Computed values

PBEsol predicts that Nb₃VSe₆ (space group No. 182) (uniaxial [11̄00] strain of +0.75%) has a volume per atom of 19.4 Å^3/atom.

PBE+D3(BJ) gives TaMo₃Se₈ (space group No. 187) (-0.8% (0001) biaxial strain) (remark: doubtful) a density of states N(E) averaged over approximately E_F ± 0.4 eV of 0.206 states/eV per atom.

LDA predicts that HfReS₂Te₂ (space group No. 156) (same cell size and shape as MoReS₂Te₂) has a density of states N(E) averaged over approximately E_F ± 0.2 eV of 0.767 states/eV per atom.

PET-OMat-S (machine-learned potential) gives TaMoN₂ (space group No. 174) a volume per atom of 11.2 Å^3/atom.

MACE-MPA-0 (machine-learned potential) gives MoNi₂Sn (space group No. 225) (+1.5% (001) biaxial strain) a volume per atom of 14.2 Å^3/atom.

PBE+D3(BJ) gives HfReS3Se (space group P3m1) (+4.5% shear strain between [1-100] and [0001]) a density of states N(E) averaged over approximately E_F ± 0.2 eV of 0.473 states/eV per atom, a strain energy E_s of 1.200 meV/atom and a shear stress of 0.376 GPa.

PBEsol predicts that Mg2SSe (space group P-4m2) (+2% biaxial strain in the (001) plane) has a strain energy E_s of 2.425 meV/atom and an average in-plane stress (tensile positive) of 0.774 GPa.

PBE predicts that KNaSbNbO6 (space group Pmmm) (remark: doubtful) has a hole effective mass (harmonic mean over directions) of 1.401 m_e.